Simulation summary

When Au on Al's site in alpha-Al2O3 in R-3c (net spin 0 μB at charge +2 and 1 μB at charge +1) is calculated with HISS (remark: such values missed their lab check), the PL FWHM (0 K, electron capture, initial charge +2) is 0.83 eV. When a Ga atom (with a share of the trapped electrons; neighbours O at 1.93, 1.98 and 1.98 Å; nearest metal In at 2.66 Å; 1.83 Å from the defect) at an O vacancy (charge 0; the missing O was bonded to 1 In and 2 Ga; nearest metals In at 1.8 Å, Ga at 1.8 Å, Ga at 3.0 Å, Ga at 3.1 Å and Ga at 3.5 Å) in indium gallium oxide (amorphous, 1 In per 5 Ga) is calculated with HSE06 ΔSCF on r2SCAN geometries (remark: not checked against measurements; a learned potential made the glass), the Ga 2p core-level shift (CLS) from the mean Ga binding energy in the pristine film is -0.04 eV. We ran r²SCAN on polar orthorhombic (Pca21) Hf0.5Zr0.5O2 with Sn on 6.25% of the cation sites (clamped to the polar phase's (111) plane at 0% biaxial strain, in its own lowest orientation, one quasi-random Hf15Zr15Sn2O64 cell) (remark: not checked against measurements) and found that its smallest of the three pseudocubic lattice parameters is 5.045 Å, its intermediate pseudo-cubic cell parameter is 5.078 Å and its longest pseudocubic lattice parameter is 5.277 Å. When Ni(iPr-amd)2 adsorbed on Al-terminated NiAl(100) (iPr-amd: N,N'-diisopropylacetamidinate) is calculated with optB88-vdW//rev-vdW-DF2 (remark: the same calculation in rev-vdW-DF2 missed its lab check on binding energies; an adsorbed state has a lower form, perhaps behind a barrier; some starts fell apart, so it may be short-lived), the Gibbs free energy change on adsorption (harmonic) at 200 °C and 10 Pa is 0.10 eV, the Gibbs free energy change on adsorption (harmonic) at 300 °C and 10 Pa is 0.41 eV and the Gibbs free energy change on adsorption (harmonic) at 400 °C and 10 Pa is 0.72 eV.